Hf3MoC4 (space group I4/mmm) by DFT (r2SCAN) => crystal density 11.89 g/cm3, ⟨dNN⟩ 2.277 Å, a-axis lattice constant 4.554 Å, lattice parameter c 9.148 Å, mean Hf-site bond distance (CN = 6) 2.280 Å
WTi2S2Se2Te2 (space group No. 156) by r2SCAN+rVV10 => crystal density 6.125 g/cm3, ⟨dNN⟩ 2.566 Å, a-axis lattice constant 3.409 Å, lattice parameter c 40.77 Å, mean Ti-site bond distance (CN = 6) 2.638 Å
intermetallic Nb2Co4Pt3 (space group No. 164) by DFT (PBEsol) => crystal density 13.88 g/cm3, ⟨dNN⟩ 2.444 Å, a-axis lattice constant 4.228 Å, lattice parameter c 7.782 Å, mean Pt-site bond distance (CN = 14) 2.769 Å
intermetallic MnPt2Pd8 (space group No. 12), opposite spins on successive (110) layers by DFT (PBEsol) => crystal density 13.48 g/cm3, ⟨dNN⟩ 2.704 Å
Ca4Zn2N2BiSb (space group P4/mmm), P4/mmm order with 100% unlike pairs by DFT (r2SCAN) => crystal density 5.275 g/cm3, ⟨dNN⟩ 2.458 Å
intermetallic V2Ni3Zn (space group No. 123) by DFT (r2SCAN) => crystal density 8.182 g/cm3, ⟨dNN⟩ 2.530 Å, a-axis lattice constant 2.549 Å, lattice parameter c 10.72 Å, mean Ni-site bond distance (CN = 12) 2.542 Å
niobium cobalt germanide Nb3Co4Ge4 (space group No. 71) by DFT (r2SCAN) => crystal density 8.837 g/cm3, ⟨dNN⟩ 2.420 Å, a-axis lattice constant 3.762 Å, cell length b 6.470 Å, lattice parameter c 12.43 Å, Nb-site bond distance averaged over the first neighbor shell 2.748 Å
CsVAs2O7 (space group No. 5) by DFT (PBEsol) => crystal density 3.591 g/cm3, ⟨dNN⟩ 1.852 Å, a-axis lattice constant 7.620 Å, cell length b 8.514 Å, lattice parameter c 6.362 Å, β (conventional cell) 92.86 °
Hg6S2SeTe3 (space group No. 156) by DFT (r2SCAN) => crystal density 7.635 g/cm3, ⟨dNN⟩ 2.680 Å, a-axis lattice constant 4.457 Å, lattice parameter c 21.86 Å, mean Hg-site bond distance (CN = 4) 2.735 Å
cadmium tin arsenide CdSnAs2 (space group No. 38) by DFT (r2SCAN) => crystal density 5.508 g/cm3, ⟨dNN⟩ 2.606 Å, a-axis lattice constant 8.702 Å, cell length b 8.619 Å, lattice parameter c 12.25 Å, mean Sn-site bond distance (CN = 4) 2.668 Å; vs experiment: CdSnAs2 (chalcopyrite, I-42d): density 5.72 g/cm³
Li2MgCl4 (space group Cmmm) by hybrid DFT (HSE06) => crystal density 2.171 g/cm3, ⟨dNN⟩ 2.513 Å, a-axis lattice constant 7.311 Å, cell length b 10.38 Å, lattice parameter c 3.629 Å, Cl-site bond distance averaged over the first neighbor shell 2.553 Å
intermetallic BaHgIn (space group No. 12) by DFT (r2SCAN) => crystal density 7.806 g/cm3, ⟨dNN⟩ 3.148 Å, a-axis lattice constant 11.94 Å, cell length b 5.162 Å, lattice parameter c 8.450 Å, β (conventional cell) 132.3 °